DFT results

| formula | symmetry | system | method | remark | average volume per atom [Å^3/atom] |
|---|---|---|---|---|---|
| Nb5MoCo4 | P4/mmm | -0.5% biaxial strain in the (001) plane | DFT-PBEsol | - | 14.2 |
| HfFeAuSi$_2$ | #119 | - | r2SCAN-L | - | 15.0 |
| Sc$_4$IrAg$_2$Zn | #166 | at 12 GPa | PET-MAD-S 1.6 (machine-learned potential) | - | 16.8 |
| TaNi$_2$Al$_3$ | #123 | - | PET-OMat-S (machine-learned potential) | - | 13.6 |
| γ′-AlCo$_3$ | - | +1.5% biaxial strain in the (001) plane | PET-OMat-S (machine-learned potential) | - | 11.4 |
| Rh3Ni | R-3m | - | DFT-PBEsol | - | 12.8 |
| Hf$_4$ZrTiN$_4$O$_6$ | #8 | at 2 GPa | DFT (r2SCAN) | - | 13.4 |
| Cs$_2$PdNiH$_6$ | #164 | - | MACE-MPA-0 (machine-learned potential) | - | 16.2 |
| TaHgCu | P4/nmm | - | PET-OMat-S (machine-learned potential) | - | 17.7 |
| FePd$_7$ | #225 | +2.25% biaxial strain in the (110) plane | SevenNet-0 (machine-learned potential) | - | 15.5 |
| Cu$_2$HgSiS$_4$ | #121 | at 6 GPa | DFT (r2SCAN) | - | 18.0 |
| Mn$_2$C | #58 | spins up-up-down-down | DFT (r2SCAN) | doubtful | 10.8 |